Crystal  Symmetry  Theory  Minimum directional plasma frequency [eV]  Free-carrier plasma frequency along the direction where it is highest [eV]  RMS Fermi velocity vF,rms [10⁵ m/s]  ρλ product [10⁻¹⁶ Ω m²]  (ρλ)_min (best transport axis) [10⁻¹⁶ Ω m²]  ρλ along the worst axis [10⁻¹⁶ Ω m²]
intermetallic SrMgIn8  P4/m  DFT (r2SCAN)  5.30  5.93  8.16  14.2  12.7  15.0